{"formula": "amorphous In-Ga oxide (In:Ga = 1:1)", "case": "In atom (with a share of the trapped electrons; neighbours O at 2.09, 2.11, 2.11 and 2.13 Å; nearest metal In at 2.83 Å; 2.08 Å from the defect) at an O vacancy holding one H (charge -1; as H on metal; the missing O was bonded to 2 In and 1 Ga; nearest metals In at 1.8 Å, In at 2.1 Å, Ga at 2.1 Å, In at 3.7 Å and Ga at 3.7 Å)", "xc": "r2SCAN", "remark": "not checked against measurements; a learned potential made the glass; metals trap two of the electrons, and in HSE06 such forms are almost never as stable as charge +1; without the cell's charged background, about 0.2 eV higher per unit of positive charge; with the core hole its sign may differ", "initial-state In 1s binding-energy shift (relative to its element's mean in the defect-free film) [eV]": 0.12, "initial-state In 1s binding-energy shift (relative to the same atom without the defect) [eV]": 0.13}
{"formula": "Os2Al3", "sg": "I4/mmm", "case": "Os on Al's site paired with one Al vacancy", "xc": "r2SCAN", "remark": "not checked against measurements; its lowest form is Os vacancy plus 2 × Os on Al's site; uses lower magnetic states in which it wasn't relaxed", "migration volume (in the basal plane) [Å³]": -1.9, "Vineyard attempt frequency (in the basal plane) [THz]": 250, "magnitude of the saddle's imaginary frequency (in the basal plane) [THz]": 4.5}
{"formula": "the gas-phase reaction Hf(NMe2)3(OSiMe3) → Hf(NMe2)3 + OSiMe3", "xc": "CCSD(T)//PBE0-D3(BJ)", "remark": "not checked against measurements", "bond dissociation enthalpy at 298 K [kJ/mol]": 600.0}
{"formula": "(0001) surface of GaN with three quarters of the topmost gallium atoms capped by OH and the remainder by H2O", "case": "etch step *Ga + *OH + HF(g) + H2O(g) → *Ga-F + H2O(g) + H2O(g) (HF turning OH into H2O, with H2O as the proton's relay), 1.05 nm² cell", "xc": "transition-state theory on rev-vdW-DF2//r2SCAN+rVV10", "remark": "not checked against measurements; a barrierless path may exist; a lower path may exist; other bonds change too; the polar slab has an unscreened field; the products lie above the transition state; the surface is metastable, as it has a lower form", "log10 of the rate constant of crossing the barrier in s⁻¹ (from the adsorbed state, 25 °C)": 5.9, "log10 of the rate constant of crossing the barrier in s⁻¹ (from the adsorbed state, 250 °C)": 9.0, "log10 of the rate constant of crossing the barrier in s⁻¹ (from the adsorbed state, 600 °C)": 10.6}
{"formula": "amorphous HfO2 with 6.7 OH per nm²", "case": "reaction Hf(NMe2)4 → HfC8H24N4(H)* (in which the surface's O-H bond parts, with what it took from the surface in brackets; Hf(NMe2)4 = tetrakis(dimethylamido)hafnium) at a full inhibitor layer of acetylacetone (enol) (bound by Hacac + OH* → C5H7O2* + H2O; 3.3 per nm²), less one molecule per cell,, 1.19 nm² cell", "xc": "HSE06-D3(BJ)//r2SCAN+rVV10", "remark": "not checked against measurements; from a constrained structure, not a true saddle; one patch of a glass that a learned potential made; the top may be a constrained point on the way into the layer", "transition-state energy (relative to the separated reactants) [eV]": -0.35, "shift of the transition-state energy by the inhibitor (inhibited less uninhibited surface, each at its best site) [eV]": 2.12}
{"formula": "reactant adduct in the vapor-phase protolysis step AlCl3 + CH3OH → Al(CH3O)Cl2 + HCl", "case": "singlet", "xc": "ωB97X-D3(BJ)", "Al-Cl distance (bond that the reaction breaks) [Å]": 2.10, "Al-Cl Mayer bond order (bond that the reaction breaks)": 1.16, "H-O distance (bond that the reaction breaks) [Å]": 0.97, "H-O Mayer bond order (bond that the reaction breaks)": 0.93, "Al-O distance (bond that the reaction forms) [Å]": 1.91, "Al-O Mayer bond order (bond that the reaction forms)": 0.57}
{"formula": "Cl on O's site in amorphous In-Ga-Zn oxide (In:Ga:Zn = 1:1:2)", "case": "at an O site originally bonded to Zn at 1.93 Å, Zn at 2.01 Å, In at 2.08 Å, Zn at 2.11 Å, Fermi level at the conduction band minimum, against ½Cl2 and ½O2", "xc": "HSE06", "remark": "a learned potential made the glass; not checked against measurements; one site in one model", "formation energy (charge +1) [eV]": 1.31}
{"formula": "amorphous multicomponent oxide with In, Ga and Zn cations in a mole ratio of 10:1:1", "case": "O atom (bonded to 4 In at 2.15 to 2.24 Å), defect-free, quenched sample 3", "xc": "r2SCAN with semicore states", "remark": "such values missed their lab check; a learned potential made the glass", "quadrupole coupling C_Q of ¹⁷O [MHz]": 2.47}
{"formula": "the gas-phase dissociative ionization e⁻ + RuOI → RuI⁺ + O + 2 e⁻", "xc": "ωB97M-V//ωB97X-D3(BJ)", "remark": "not checked against measurements; a ground state's spin is unsure", "thermochemical threshold energy at 0 K [eV]": 12.39}
{"formula": "β-Si3N4(0001) surface with 6.0 NH2/nm² and 6.0 NH/nm²", "case": "reaction N-H* + AlMe2(OiPr) → N-AlMe(OiPr)* + CH4 (first ligand exchange), 1.50 nm² cell", "xc": "HSE06-D3(BJ)//r2SCAN+rVV10", "remark": "r2SCAN+rVV10 missed its lab check on barriers", "activation barrier (from the adsorbed state) [eV]": 1.43, "transition-state energy (relative to the separated reactants) [eV]": -0.46, "reverse barrier (from the adsorbed products) [eV]": 1.25}
{"formula": "reaction H2* → 2 H* on Ni/Si-terminated NiSi(111) precovered with 2.6 Si per nm²", "case": "1.16 nm² cell", "xc": "rev-vdW-DF2", "H-H distance in the transition state (breaking bond) [Å]": 1.00, "magnitude of the transition state's imaginary frequency (rigid slab) [cm-1]": 853, "net Bader charge on the adsorbate in the transition state [e]": -0.37, "zero-point correction to the forward barrier [eV]": -0.02}
{"formula": "F at the Σ5 (001) twist grain boundary in fcc Ir", "case": "one solute atom per 0.74 nm²", "xc": "r2SCAN", "remark": "this method missed its lab check", "segregation energy from a substitutional site in bulk Ir (negative if bound) (most stable site) [eV]": -1.64}